{"compound": "K3P", "space_group": "#194", "method": "r2SCAN and r2SCAN+rVV10", "highest longitudinal-optic (LO) polar mode frequency [cm⁻¹]": 210}
{"compound": "La3Se4O12F", "space_group": "#186", "method": "r²SCAN", "remark": "has imaginary modes", "highest longitudinal-optic (LO) polar mode frequency [cm⁻¹]": 862}
{"compound": "TiIn2ZnO6", "space_group": "#146", "method": "r²SCAN", "highest longitudinal-optic (LO) polar mode frequency [cm⁻¹]": 713}
{"compound": "Ca3Ga4O9", "space_group": "Cmm2", "method": "r²SCAN", "highest longitudinal-optic (LO) polar mode frequency [cm⁻¹]": 792}
{"compound": "Ba2Sc2O5", "space_group": "Ima2", "method": "r²SCAN", "highest longitudinal-optic (LO) polar mode frequency [cm⁻¹]": 734}
{"compound": "BiRbS2", "space_group": "#166", "method": "r2SCAN and r2SCAN+rVV10", "highest longitudinal-optic (LO) polar mode frequency [cm⁻¹]": 269}
{"compound": "In2SrTe2Se2", "space_group": "#66", "method": "r2SCAN and r2SCAN+rVV10", "highest longitudinal-optic (LO) polar mode frequency [cm⁻¹]": 223}
{"compound": "K2Ba3Cu2Sb2S10", "space_group": "C2/m", "method": "r2SCAN and r2SCAN+rVV10", "highest longitudinal-optic (LO) polar mode frequency [cm⁻¹]": 409}
{"compound": "CaMgNiH4", "space_group": "P213", "method": "r²SCAN", "highest longitudinal-optic (LO) polar mode frequency [cm⁻¹]": 1653}
{"compound": "Si3As4", "space_group": "#215", "method": "r²SCAN", "highest longitudinal-optic (LO) polar mode frequency [cm⁻¹]": 436}
{"compound": "SrCoF4", "space_group": "I41/a", "method": "r2SCAN+U and HSE06", "highest longitudinal-optic (LO) polar mode frequency [cm⁻¹]": 511}
{"compound": "BP", "space_group": "#166", "method": "r²SCAN", "highest longitudinal-optic (LO) polar mode frequency [cm⁻¹]": 767, "observed": "BP (F-43m): zone-centre LO phonon = 25 THz, or 834 cm⁻¹"}
{"compound": "TaMnCa2O6", "space_group": "#11", "method": "r2SCAN+U and HSE06", "highest longitudinal-optic (LO) polar mode frequency [cm⁻¹]": 781}
{"compound": "SmBS3", "space_group": "Pna21", "method": "r²SCAN", "highest longitudinal-optic (LO) polar mode frequency [cm⁻¹]": 897}
{"compound": "Mo2CaO4", "space_group": "#62", "method": "r2SCAN+U and HSE06", "highest longitudinal-optic (LO) polar mode frequency [cm⁻¹]": 712}
{"compound": "Na2Se2O7", "space_group": "#2", "method": "r²SCAN", "highest longitudinal-optic (LO) polar mode frequency [cm⁻¹]": 999}
{"compound": "Ca3Si2O6(OH)2·2H2O", "space_group": "Cc", "method": "r²SCAN", "highest longitudinal-optic (LO) polar mode frequency [cm⁻¹]": 3469}
{"compound": "IrCa3O6", "space_group": "#14", "method": "r2SCAN and PBEsol+U", "highest longitudinal-optic (LO) polar mode frequency [cm⁻¹]": 692}
{"compound": "Sr2CoB2O6", "space_group": "#12", "method": "PBEsol+U", "highest longitudinal-optic (LO) polar mode frequency [cm⁻¹]": 1362}
{"compound": "ZnBa2SbN", "space_group": "#11", "method": "r2SCAN and r2SCAN+rVV10", "highest longitudinal-optic (LO) polar mode frequency [cm⁻¹]": 614}
{"compound": "α-Sm2S3", "method": "r²SCAN", "highest longitudinal-optic (LO) polar mode frequency [cm⁻¹]": 336}
{"compound": "V3NiO8", "space_group": "#1", "method": "r2SCAN+U and HSE06", "highest longitudinal-optic (LO) polar mode frequency [cm⁻¹]": 1049}
{"compound": "ZnMg3O4", "space_group": "#166", "method": "r²SCAN", "highest longitudinal-optic (LO) polar mode frequency [cm⁻¹]": 701}
{"compound": "KInBr4", "space_group": "Pnna", "method": "r2SCAN and r2SCAN+rVV10", "highest longitudinal-optic (LO) polar mode frequency [cm⁻¹]": 252}
{"compound": "FeF3", "space_group": "#221", "method": "r2SCAN+U and HSE06", "highest longitudinal-optic (LO) polar mode frequency [cm⁻¹]": 685}
{"compound": "HfIn2MgO6", "space_group": "#146", "method": "r²SCAN", "highest longitudinal-optic (LO) polar mode frequency [cm⁻¹]": 683}
{"compound": "Sr2SiSe2S2", "space_group": "#11", "method": "r2SCAN and r2SCAN+rVV10", "highest longitudinal-optic (LO) polar mode frequency [cm⁻¹]": 543}
{"compound": "AlYO3", "space_group": "#26", "method": "r²SCAN", "highest longitudinal-optic (LO) polar mode frequency [cm⁻¹]": 890}
{"compound": "Mg2Si5N8", "space_group": "#9", "method": "r²SCAN", "highest longitudinal-optic (LO) polar mode frequency [cm⁻¹]": 1124}
{"compound": "Zr3TiS8", "space_group": "R-3m", "method": "r2SCAN and r2SCAN+rVV10", "highest longitudinal-optic (LO) polar mode frequency [cm⁻¹]": 359}
{"compound": "Sr2CaUO6", "space_group": "P21/c", "method": "r²SCAN", "highest longitudinal-optic (LO) polar mode frequency [cm⁻¹]": 668}
{"compound": "Pt2MgAgO6", "space_group": "#65", "method": "r2SCAN and HSE06", "highest longitudinal-optic (LO) polar mode frequency [cm⁻¹]": 703}